monoclinic strontium plutonium vanadium oxide Sr₂PuVO₆ (space group P2₁/c, #14) by r2SCAN+U => V_zz(Sr) -4.64 ×10²¹ V/m², electric field gradient asymmetry η at the strontium nucleus 0.31, unsigned quadrupole coupling constant (QCC) of Sr 34.2 MHz, position of the highest-frequency peak in the strontium NQR spectrum 5.66 MHz, V_zz(V) 4.99 ×10²¹ V/m², electric field gradient asymmetry η at the vanadium nucleus 0.10
cubic ordered Cs₀.₅K₁.₅O (space group Pn3̄m, #224) by HSE06 => computed smallest direct gap 2.73 eV, computed E_gap with SO coupling 2.69 eV
monoclinic GeSiON₂ (space group Cm, #8) by r²SCAN => electron density-of-states effective mass 0.45 m_0, effective density of states at the conduction band edge at 300 K 7.6e+18 cm⁻³, energy separation to the next conduction band 2.40 eV, effective mass of holes 3.0 m_0, hole density-of-states effective mass 4.6 m_0, effective density of states in the valence band at 300 K 2.4e+20 cm⁻³
In3SbTe2 (space group P-3m1) by r2SCAN+rVV10 => lightness (L*) 80, redness (a*) -6, b* -3, colour coordinate C* (CIELAB) 6
Sr2TmRuO6 (space group P21/c) by r²SCAN => total magnetization excluding 4f moments 0.00 μB per formula unit
tetragonal lutetium chromium silicide LuCr₂Si₂ (space group I4/mmm, #139) by r²SCAN => unsigned quadrupole coupling constant (QCC) of Cr 9.79 MHz, position of the highest-frequency peak in the chromium NQR spectrum 4.89 MHz, V_zz(Si) 1.41 ×10²¹ V/m², electric field gradient asymmetry η at the silicon nucleus 0.00
orthorhombic Ni-Rh-Pt compound Ni₃Rh₂Pt₃ (space group Immm, #71) by r²SCAN => Ni–Rh nearest-neighbor distance 2.63 angstrom, Ni–Pt nearest-neighbor distance 2.64 angstrom
hexagonal Fe-Co compound FeCo₅ (space group P6̄2m, #189) by r²SCAN => V_zz(Fe) 0.45 ×10²¹ V/m², electric field gradient asymmetry η at the iron nucleus 0.00
Tutton salt Tl₂Cu(SO₄)₂·6H₂O by r2SCAN+U => computed smallest direct gap 2.68 eV, computed E_gap with SO coupling 2.68 eV
tetragonal potassium thallium chloride K₄TlCl₅ (space group I4/m, #87) by r2SCAN+rVV10 shifted to the HSE06 gap => n(0) 1.67, optical permittivity ε_opt 2.80, index of refraction n for 589 nm light 1.70, long-wavelength refractive-index anisotropy 0.022, birefringence at 589 nm 0.029, Abbe number 30
Ag2Sc2ZrS6 (space group P-31m) by r²SCAN => in-plane (ab) electron effective mass 0.57 m_0, effective mass of electrons along the crystallographic c axis 0.86 m_0
orthorhombic rubidium lead scandium fluoride RbPbScF₆ (space group Imma, #74) by r²SCAN => valence-band separation E_v1 − E_v2 0.52 eV
Li3CrV2Se6 (space group C2/m) by r²SCAN => average QTAIM atomic volume of Li 3.8 Å³, average QTAIM atomic volume of Cr 10.6 Å³, average QTAIM atomic volume of V 10.8 Å³, average QTAIM atomic volume of Se 29.9 Å³
Ba2SrBi2 (space group P4/mbm) by r2SCAN+rVV10 => Ba 5d partial density of states at the Fermi level per eV per Ba atom 0.041, Sr 4d partial density of states at the Fermi level per eV per Sr atom 0.095, Bi 6s partial density of states at the Fermi level per eV per Bi atom 0.001, Bi 6p partial density of states at the Fermi level per eV per Bi atom 0.091
triclinic C₁₂H₁₀Cl₂N₂O₄Pd (space group P1̄, #2) by r2SCAN+rVV10 => valence-band separation E_v1 − E_v2 0.44 eV
orthorhombic Ba-Pd-Ag compound Ba₂Pd₂Ag (space group Immm, #71) by r²SCAN => Pd–Ag nearest-neighbor distance 2.84 angstrom, Ba–Pd nearest-neighbor distance 3.23 angstrom
hexagonal Laves phase HoOs₂ by r²SCAN => heat of formation -0.4 eV/atom
orthorhombic calcium copper oxide CaCuO₂ (space group Cmcm, #63) by r2SCAN+U => electron occupation of the 3d subshell per copper atom 9.2, centroid of the occupied Cu 3d PDOS (E_VBM = 0) -3.93 eV, electron occupation of the 2p subshell per oxygen atom 5.3, centroid of the occupied O 2p PDOS (E_VBM = 0) -2.70 eV
monoclinic Ba-Pd-Ag compound Ba₁₂Pd₅Ag (space group C2/m, #12) by r2SCAN+rVV10 => Ba 5d partial density of states at the Fermi level per eV per Ba atom 0.61, Pd 4d partial density of states at the Fermi level per eV per Pd atom 0.032, Ag 4d partial density of states at the Fermi level per eV per Ag atom 0.011
triclinic C₁₆H₂₈N₂NiO₁₀S₄ (space group P1̄, #2) by r2SCAN+rVV10 => computed smallest direct gap 1.03 eV
orthorhombic Zr-Nb-Ru compound ZrNb₃Ru₄ (space group Pmmm, #47) by r²SCAN => free-carrier plasma energy without interband screening 5.15 eV, minimum Drude plasma frequency over polarization directions 4.36 eV, lowest plasmon energy 11.28 eV, α_s (opaque sample) 40 %, visible transmittance T_vis at a film thickness of 10 nm 15 %, spectral width of the indefinite-permittivity range 0.00 eV
monoclinic VCl₂F₂ (space group P2/c, #13) by r2SCAN+U+rVV10 => V–F nearest-neighbor distance 1.89 angstrom, V–Cl nearest-neighbor distance 2.15 angstrom
tetragonal barium zinc aluminum silicide Ba₂Zn₃Al₄Si (space group P4̄m2, #115) by r²SCAN => average QTAIM atomic volume of Ba 26.0 Å³, average QTAIM atomic volume of Zn 23.8 Å³, average QTAIM atomic volume of Al 17.1 Å³, average QTAIM atomic volume of Si 29.1 Å³
cubic La-Mg-Co compound La₃MgCo (space group Pm3̄m, #221) by r²SCAN => electronic density of states at the Fermi level N(E_F) 1.18 per eV per atom